C16H16FNO3 [#4]
functional: r2SCAN+rVV10 shifted to the HSE06 gap
refractive index at 589 nm for light polarized along b: 1.69
index of refraction at 44° to the a-axis for a wavelength of 589 nm: 1.82
refractive index at 28° from [001] at a wavelength of 589 nm: 2.16

CeMgSbN [P4/nmm]
functional: r2SCAN shifted to the HSE06 gap
refractive index at 589 nm (E ⊥ c): 3.47
refractive index for 589 nm light polarised parallel to the c-axis: 4.51